Ag1 Cl6 Ir1 K2 in P-3m1, +1% strain along the [1-100] axis, no transverse cell relaxation
functional: MACE-MPA-0 (machine-learned potential)
remark: without LO-TO splitting
highest zone-center phonon frequency: 299 cm⁻¹

In2GaAlP4 in P3m1
functional: PET-MAD-S 1.6 (machine-learned potential)
remark: without LO-TO splitting
highest zone-center phonon frequency: 438 cm⁻¹